formula & space group & case & method & remark & result \\
\hline
In2PbRb2Sn & #99 & [001]–[110] shear strain: +1.8% & r2SCAN & - & mean nearest-neighbor separation 3.274 Å; shortest Rb–X distance (X in the first shell) 3.698 Å; longest Rb–neighbour distance in the first coordination sphere 4.105 Å \\
Ca2NiPd & #225 & with the lattice vectors of Ca2PtPd & r2SCAN & - & mean nearest-neighbor separation 3.011 Å; Ni-site bond length averaged over the 8 nearest neighbours 3.011 Å \\
GaPt3 & #221 & with the lattice vectors of Pt3Pb & r2SCAN & - & mean nearest-neighbor separation 2.894 Å; Ga-site bond length averaged over the 12 nearest neighbours 2.894 Å \\
AlNi2Ta & #225 & biaxially strained by +1% in the (001) plane, cell otherwise fixed & r2SCAN & - & mean nearest-neighbor separation 2.587 Å; shortest Al–X distance (X in the first shell) 2.587 Å; longest Al–neighbour distance in the first coordination sphere 2.587 Å \\
AgGaSeTe & #24 & with the lattice vectors of AgAlSeTe & r2SCAN & - & mean nearest-neighbor separation 2.547 Å; Ga-site bond length averaged over the 4 nearest neighbours 2.528 Å \\
GeO4Zr & #119 & with the lattice vectors of ZrSnO4 & r2SCAN & - & mean nearest-neighbor separation 2.006 Å; Ge-site bond length averaged over the 6 nearest neighbours 2.008 Å \\
rhombohedral BiFeO3 & - & biaxially strained by -3% in the (0001) plane, cell otherwise fixed & HSE06 & - & mean nearest-neighbor separation 1.992 Å; longest O–neighbour distance in the first coordination sphere 2.432 Å \\
CoSiZn & #11 & with the lattice vectors of CoAlSi & PBEsol & - & mean nearest-neighbor separation 2.299 Å; Zn-site bond length averaged over the 10 nearest neighbours 2.638 Å \\
LaPt2Zn3 & P6/mmm & on the lattice of SrPt2Zn3 & r2SCAN & - & mean nearest-neighbor separation 2.703 Å; La-site bond length averaged over the 18 nearest neighbours 3.379 Å \\
RbTaF6 & Fm-3m & +2% uniaxial strain along [001], other dimensions held & r2SCAN & - & mean nearest-neighbor separation 2.021 Å; shortest Ta–X distance (X in the first shell) 1.908 Å; longest Ta–neighbour distance in the first coordination sphere 1.908 Å \\
FeNbPt2 & #123 & with the lattice vectors of NbZnPt2 & r2SCAN & - & mean nearest-neighbor separation 2.795 Å; Fe-site bond length averaged over the 12 nearest neighbours 2.798 Å \\
Al3Pt4Ti & #123 & with the lattice vectors of TiRh4Al3 & r2SCAN & - & mean nearest-neighbor separation 2.600 Å; Pt-site bond length averaged over the 8 nearest neighbours 2.605 Å \\
Li3S3Sc2Te3Y & #157 & biaxially strained by +1.6% in the (10-10) plane, cell otherwise fixed & HSE06 & - & mean nearest-neighbor separation 2.564 Å; shortest S–X distance (X in the first shell) 2.425 Å; longest S–neighbour distance in the first coordination sphere 2.750 Å \\
AgAuN4Te2 & P-1 & +1.5% uniaxial strain along [010], other dimensions held & HSE06+D3 & - & mean nearest-neighbor separation 1.848 Å; shortest Te–X distance (X in the first shell) 2.565 Å; longest Te–neighbour distance in the first coordination sphere 2.682 Å \\
SrAg2SnSi & I4mm & on the lattice of SrMg2SnSi & PBEsol & - & mean nearest-neighbor separation 2.846 Å; Ag-site bond length averaged over the 8 nearest neighbours 3.008 Å \\
GaSe3Y & #156 & with the lattice vectors of YInSe3 & r2SCAN+D3(BJ) & - & mean nearest-neighbor separation 2.567 Å; Ga-site bond length averaged over the 4 nearest neighbours 2.522 Å \\
Ir2Pt & Immm & on the lattice of Ir2Ni & r2SCAN & - & mean nearest-neighbor separation 2.606 Å; Pt-site bond length averaged over the 12 nearest neighbours 2.644 Å \\
BaMgZn & P4/nmm & on the lattice of BaMgAu & r2SCAN & - & mean nearest-neighbor separation 3.033 Å; Zn-site bond length averaged over the 4 nearest neighbours 2.847 Å \\
alpha-TeO2 & P41212 & +2.4% uniaxial strain along [100], other dimensions held & r2SCAN & - & mean nearest-neighbor separation 1.882 Å; shortest O–X distance (X in the first shell) 1.882 Å; longest O–neighbour distance in the first coordination sphere 2.137 Å \\
SbInF6 & R-3 & on the lattice of SbRhF6 & r2SCAN & - & mean nearest-neighbor separation 2.087 Å; In-site bond length averaged over the 6 nearest neighbours 2.072 Å \\
BaPdZn2 & #166 & with the lattice vectors of BaCuZn2 & r2SCAN & - & mean nearest-neighbor separation 2.757 Å; Pd-site bond length averaged over the 6 nearest neighbours 2.537 Å \\
ordered Si0.5Ge0.125Sn0.375 & #35 & biaxially strained by +4.5% in the (001) plane, cell otherwise fixed & r2SCAN & - & mean nearest-neighbor separation 2.571 Å; shortest Si–X distance (X in the first shell) 2.511 Å; longest Si–neighbour distance in the first coordination sphere 2.662 Å \\
Ag2MgS4Sn & #111 & biaxially strained by -3% in the (001) plane, cell otherwise fixed & HSE06 & - & mean nearest-neighbor separation 2.421 Å; shortest S–X distance (X in the first shell) 2.387 Å; longest S–neighbour distance in the first coordination sphere 2.514 Å \\
SrLaGa4 & I-4m2 & on the lattice of SrLaSi4 & r2SCAN & - & mean nearest-neighbor separation 2.616 Å; Ga-site bond length averaged over the 3 nearest neighbours 2.422 Å \\
CoIrW2 & #139 & with the lattice vectors of W2IrRh & r2SCAN & - & mean nearest-neighbor separation 2.750 Å; Co-site bond length averaged over the 12 nearest neighbours 2.753 Å \\
Al7N3Sb4 & #146 & with the lattice vectors of Ga7N3Sb4 & r2SCAN & - & mean nearest-neighbor separation 2.214 Å; first-shell ⟨d⟩ at the Al site 2.165 Å \\
GeTiO4 & Pmma & on the lattice of HfTiO4 & r2SCAN & - & mean nearest-neighbor separation 1.892 Å; Ge-site bond length averaged over the 5 nearest neighbours 1.919 Å \\
AgBr6LiPb2 & #146 & with the lattice vectors of LiAgPb2Cl6 & r2SCAN & - & mean nearest-neighbor separation 2.662 Å; Br-site bond length averaged over the 4 nearest neighbours 2.821 Å \\
CoMn3Ni4 & P4/mmm & +2.4% uniaxial strain along [110], other dimensions held & PBEsol & not the ground state & mean nearest-neighbor separation 2.453 Å; shortest Mn–X distance (X in the first shell) 2.453 Å; longest Mn–neighbour distance in the first coordination sphere 2.511 Å \\
Ge2HfO8Pb & #47 & with the lattice vectors of HfSnGe2O8 & r2SCAN & - & mean nearest-neighbor separation 1.909 Å; Pb-site bond length averaged over the 6 nearest neighbours 2.095 Å \\
Mg2Zr3 & #166 & with the lattice vectors of Ti3Mg2 & r2SCAN & - & mean nearest-neighbor separation 2.781 Å; Zr-site bond length averaged over the 8 nearest neighbours 2.952 Å \\
RbS2Y & #194 & biaxially strained by +2.25% in the (10-10) plane, cell otherwise fixed & HSE06 & - & mean nearest-neighbor separation 2.930 Å; shortest S–X distance (X in the first shell) 2.775 Å; longest S–neighbour distance in the first coordination sphere 2.799 Å \\